Computed values

Crystal; Case; Method; Remark; Transition-state energy relative to the separately adsorbed reactants [eV]
MoBr4* + Si* → MoBr3* + SiBr* on Si-terminated Mo5Si3(110); -; r2SCAN+rVV10//rev-vdW-DF2; "the same calculation in rev-vdW-DF2 missed its lab check; only an estimate, as no saddle converged; the top lies below the separated reactants or products"; -0.23
reaction Ni(tmeda)Cl2* + Si* → Ni(tmeda)Cl* + SiCl* on Ni/Si-terminated NiSi(010) (axes b < a < c); tmeda: tetramethylethylenediamine; r2SCAN+rVV10//rev-vdW-DF2; "the same calculation in rev-vdW-DF2 missed its lab check; a lower minimum lies just before the saddle; only an estimate, as no saddle converged; further bonds break past the saddle"; 0.06
elementary step NbF5(ads) + Si(ads) → NbF4(ads) + SiF(ads) on Si-terminated NbSi2(10-12) at a precoverage of 13.7 Si nm⁻²; 1.53 nm² cell; rev-vdW-DF2; "this method missed its lab check on clean surfaces' barriers; a ligand has nearly left the adsorbed molecule; the surface itself rearranges; the layer has a lower arrangement that the search missed"; 0.59
reaction Rh(EtCp)* + H* → Rh* + EtCpH* on Rh(100); EtCpH: 1-ethylcyclopentadiene; RPBE//rev-vdW-DF2; "the path may rise further; only an estimate, as no saddle converged"; 2.47
reaction Ru(dmpd)2* + O* → Ru(dmpd)* + CH3C(CH2)CHC(CH3)CH2O* on Ru(0001); dmpd: 2,4-dimethylpentadienyl; RPBE//rev-vdW-DF2; "the path may rise further; only an estimate, as no saddle converged"; 0.71
Ta(CH3O)5(NH)_ad + H_ad → Ta(CH3O)4(NH)_ad + CH3OH_ad on TaN(10-11) (ε phase, N-terminated); -; r2SCAN+rVV10//rev-vdW-DF2; "the same calculation in rev-vdW-DF2 missed its lab check; a much lower path may exist; further bonds break past the saddle"; 2.21
surface reaction IrF* + H* = Ir* + HF* on the (100) facet of Ir; -; r2SCAN+rVV10//rev-vdW-DF2; "the same calculation in rev-vdW-DF2 missed its lab check; the saddle is only one stage's, and another may be higher; DFT didn't follow the whole path; the top lies below the separated reactants or products"; 1.57
formation of SiH3SiH2SiH2* and HBr* from Si3H8* and Br* on the silicon-terminated HfSi(210) surface (indexed with b < c < a); -; r2SCAN+rVV10//rev-vdW-DF2; "the same calculation in rev-vdW-DF2 missed its lab check; an adsorbate has partly split; close to its periodic image, so may depend on the cell's size; a much lower path may exist; the path's real top is probably higher; only an estimate, as no saddle converged"; 2.86